{"compound": "S-decorated Σ3(111)/[1-10] coherent twin GB in fcc-Cu", "system": "1.51 solute atoms per nm²", "method": "DFT (r2SCAN)", "remark": "this method missed its lab check; the solute's site lies off the boundary plane", "impurity segregation energy at its preferred segregation site, relative to its preferred site in bulk copper (negative if bound) [eV]": -0.01}